Calculated properties

* bare (1̄11) surface of monoclinic ZrO₂, band of the symmetric Si-C stretch of CH3 bonded to Si (one mode per cell) at the reacting site after the step SiMe3(NMe2) → SiMe3* + NMe2*, 1.3 nm² surface cell: r²SCAN+rVV10 (remark: the product may have lower forms) mean length of the stretching bonds 1.867 Å, Cartesian force constant between the bond's two atoms (along the bond) 14.8 eV/Å²
* (2×1)-reconstructed Si(100) surface with each dimer atom capped by a single H, band of the C-C stretch of CH bonded to two C and Hf (mixed with the bend of CH bonded to two C and Hf; the 2nd highest in wavenumber of 3 such; 5 modes per cell) at the reacting site after the step Si-H* + Hf(MeCp)2Me(OMe) → Si-Hf(MeCp)2(OMe)* + CH4, 1.2 nm² surface cell: r²SCAN+rVV10 (remark: the product may have lower forms) mean length of the stretching bonds 1.416 Å, Cartesian force constant between the bond's two atoms (along the bond) 29.0 eV/Å², share of the named motion in the band 65 %
* amorphous In-Ga-Zn-O (In:Ga:Zn = 3:1:1), O atom (bonded to 2 In, 1 Ga and 1 Zn; 2.54 Å from the defect) at an O vacancy with one H 2.2 Å away (charge -1; as H on metal; the missing O was bonded to 2 In and 1 Zn; the metals nearest to the vacant site are In at 1.6 Å, Zn at 1.7 Å, In at 2.4 Å, Ga at 3.3 Å and In at 3.5 Å): LAK on r²SCAN geometries (remark: such values missed their lab check; a learned potential made the glass; it may ionize in a larger cell; metals trap two of the electrons, and in HSE06 such forms are almost never as stable as charge +1) quadrupole coupling C_Q of ¹⁷O -3.30 MHz
* gaseous CoCp(C2Me2)(CO), name: (2-butyne)(carbonyl)(cyclopentadienyl)cobalt: binary-encounter-Bethe (BEB) theory on G0W0 levels//ωB97X-D3(BJ) (remark: not checked against measurements) total electron-impact ionization cross section at 50 eV 27.7 Å², total electron-impact ionization cross section at 70 eV 29.8 Å², total electron-impact ionization cross section at 100 eV 29.6 Å², total electron-impact ionization cross section at 200 eV 24.5 Å², total electron-impact ionization cross section at 500 eV 15.0 Å², total electron-impact ionization cross section at 1000 eV 9.29 Å²